At the HSE06 level, an As atom (bonded to 2 Al at 2.48 Å and 2 In at 2.62 Å; 2.2 Å into the In0.5Al0.5As from the interface) in a stack of pseudomorphic In0.5Al0.5As/In0.5Ga0.5As(001) (remark: one small model of the interface; the alloy is an ordered stand-in) shows an intrinsic-atomic-orbital (IAO) charge of As (ground state) of -0.30 e.
At the HSE06 level, an As atom (bonded to 2 Ga at 2.44 to 2.48 Å and 2 In at 2.60 to 2.64 Å; 2.1 Å into the In0.5Ga0.5As from the interface) in a stack of cation-terminated In0.5Ga0.5As(001)/Al2O3 heterostructure (remark: one small model of the interface; the alloy is an ordered stand-in) shows an intrinsic-atomic-orbital (IAO) charge of As (ground state) of -0.21 e.
At the HSE06 level, an As atom (bonded to 4 Ga at 2.45 to 2.46 Å; 2.1 Å into the GaAs from the interface) in a stack of pseudomorphic In0.5Ga0.5P/GaAs(001) (remark: one small model of the interface; the alloy is an ordered stand-in) shows an intrinsic-atomic-orbital (IAO) charge of As (ground state) of -0.08 e.